- hexagonal HfLa3Sb5 in P63/mcm, r2SCAN-optimized geometry: HSE06 + Boltzmann transport with a constant mean free path (remark: the same calculation in r2SCAN missed its lab check; without dispersion, so weakly bound layers or chains may lie too far apart; may not be converged; so anisotropic that a polycrystal's value can lie far from the mean) 295 K ordinary Hall coeff. (low field, B along a, − for electrons, + for holes) 13.7 ×10⁻¹⁰ m³/C, weak-field ordinary Hall constant at 295 K for a c-axis field (positive if hole-like) 8.99 ×10⁻¹⁰ m³/C, orientationally averaged weak-field ordinary Hall coefficient at 295 K 12.1 ×10⁻¹⁰ m³/C
- near-interface Si dangling bond with three Si neighbours in HfO2/SiO2/Si(001), 0.6 Å into the Si from interface 4, the lower (001) face of Si against SiO2, total charge 0, reaction: Si• + H2O → Si-OH + H: r²SCAN + harmonic transition-state theory (remark: one path at one site in one model; the released atom ends up bonded, not free; only H's modes are counted; no tunnelling; not checked against measurements) hydrogen-to-deuterium isotope effect on the forward reaction rate at 125 °C 6.7, hydrogen-to-deuterium isotope effect on the forward reaction rate at 400 °C 3.0, KIE (kH/kD) of the reverse reaction at 125 °C 2.0, KIE (kH/kD) of the reverse reaction at 400 °C 1.7
- amorphous In-Ga-Zn-O (In:Ga:Zn = 4:1:1), Ga atom (bonded to 4 O; 3.08 Å from the defect) at interstitial H (charge -1; as a hydroxyl; nearest metals Zn at 2.5 Å, In at 2.8 Å, In at 2.8 Å, Ga at 3.0 Å and Ga at 3.1 Å): LAK on r²SCAN geometries (remark: such values missed their lab check; a learned potential made the glass; it may ionize in a larger cell; metals trap two of the electrons, and in HSE06 such forms are almost never as stable as charge +1) quadrupole interaction constant C_Q of the ⁷¹Ga nucleus -14.7 MHz
- unsupported 6-cation-layer ZrO2 (101) slab cleaved from the tetragonal P42/nmc phase, indexing cell: 3.6 × 3.6 × 5.2 Å, surfaces: bare, defects per 45 Å² cell: 1 Sr_Zr and 1 V_O, dopant position: outermost cation layer: r²SCAN+rVV10 (remark: not checked against measurements) average effective coordination number of Sr 7.0, mean strontium bond length ⟨d⟩ 2.509 Å, average q_Bader(Sr) 1.63 e, d_min(Sr–V_O) 4.05 Å, average change in the vectors between bonded atoms far from any dopant 0.02 Å
- dissociation of adsorbed Al(CH3CH(CH2)CH3) into adsorbed Al and adsorbed CH3CH(CH2)CH3 on the Al-terminated Al3Ti(110) surface: harmonic transition-state theory on r²SCAN+rVV10//rev-vdW-DF2 (remark: the same calculation in rev-vdW-DF2 missed its lab check on barriers) log10 kf(200 °C) in s⁻¹ -0.3, log10 kf(300 °C) in s⁻¹ 1.9, log10 kf(400 °C) in s⁻¹ 3.6, log10 of the backward rate constant in site⁻¹ s⁻¹ at 300 °C and unit coverages 7.2
- Zn segregated at the Σ5 (210)[001] symmetric tilt grain boundary in bcc Mo, areal solute density 1/0.89 nm⁻²: r2SCAN meta-GGA (remark: only its sign was checked against measurements) Rice-Wang change in cleavage work per impurity atom (negative when embrittling), impurity at its minimum-energy site on either cleaved surface -1.23 eV, change in the Griffith work of interfacial separation due to the solute (most stable site on either fracture surface) -0.22 J m⁻²
- sapphire (Al2O3), Cd substitutional on Al (CdAl), spin-polarized, total moment 1 μB at charge state 0 and 0 μB at charge state -1: HSE06 hybrid DFT ΔQ (0/-1) 1.81 amu^½ Å, maximum atomic displacement between charge states 0 and -1 0.14 Å
- layer-doped t-HfO2 (P42/nmc, Si cation fraction 12.5%, adjacent cation planes parallel to the polar phase's bc plane filled in succession), no applied stress or strain, modeled with a Hf28Si4O64 cell: r2SCAN meta-GGA (remark: the same calculation in r2SCAN+rVV10 missed its lab check; the tetragonal cell is distorted, and is tetragonal only on average) relative energy (polar Pca2_1 phase = 0) -34.0 meV per formula unit
- t-phase Hf0.5Zr0.5O2 (space group P42/nmc) with 9.38 cation% Al and 9.38 cation% P, fully relaxed, single Hf13Zr13Al3P3O64 SQS: HSE06 on r²SCAN+rVV10 geometries (remark: the same calculation in r2SCAN+rVV10 missed its lab check; the tetragonal cell is distorted, and is tetragonal only on average) total energy relative to monoclinic -51.5 meV per formula unit
- gas-phase dissociative ionization e⁻ + Mo(MeCp)(CO)2(NO) → Mo(MeCp)(CO)(NO) + CO⁺ + 2 e⁻: PBE0-D3(BJ)//ωB97X-D3(BJ) (remark: not checked against measurements) reaction threshold energy from thermochemistry at 0 K 16.31 eV
- one Cr atom adsorbed on 4% biaxially tensile-strained free-standing monolayer h-BN with a single B vacancy, relaxed adsorption geometry: r²SCAN+rVV10 (remark: this method missed its lab check) distance from the sheet's mid-plane 0.76 Å
- rupture of the Si–N bond of Si(NHSiH3)2(NH2)-NH2 (a molecular model of silicon nitride) by a water molecule aided by the H2PO4⁻ anion under aqueous conditions, 1 M etchant, 3 more waters treated explicitly, associative channel: ωB97M-V/C-PCM//B3LYP-D4 (remark: this method missed its lab check; in ωB97M-V/SMD it lies below a neighboring minimum, so is no barrier from that side) free energy of the H-transfer transition state TS4 relative to the isolated reactants at 25 °C 1.5 kJ mol⁻¹
- Si dangling bond with three C neighbors and an added F atom near the polar 4H-SiC/SiO2 interface in model 2, 4H-SiC(0001) Si-face/SiO2, interface no. 1, 0.8 Å on the semiconductor side: HISS (remark: one site in one model; the site was built around H, so may be tight; a lower structure may be missing; not checked against measurements) reaction energy of defect passivation against molecular F2, with the Fermi level half the band gap above the 4H-SiC valence band edge (positive if endothermic, negative if exothermic) -5.28 eV, passivation reaction energy (negative if exothermic) from HF, releasing 1/2 H2 (Fermi level at mid-gap of 4H-SiC) -2.24 eV
- w-Al0.67Sc0.33N with 12.5% O on the anion sublattice and 4.17% compensating vacancies on the cation sublattice, fully relaxed, single Al30Sc16N42O6 SQS: r2SCAN meta-GGA √(C33^D/ρ) 8.52 km s⁻¹
- Sn on Ge's site in free-standing monolayer GeSe (puckered): r²SCAN+rVV10 (remark: a lower bound, as the guest's own compounds aren't counted; not checked against measurements) E_form (neutral, Ge-rich, α-Sn reservoir) -0.43 eV, E_form (neutral, Se-rich, α-Sn reservoir) -0.60 eV
- elementary step IrF5* → IrF4* + F* at the Al/Ir-terminated (110) surface of IrAl: r²SCAN+rVV10//rev-vdW-DF2 (remark: this method puts whole depositions too far uphill) reaction energy for separately adsorbed reactants and products -1.19 eV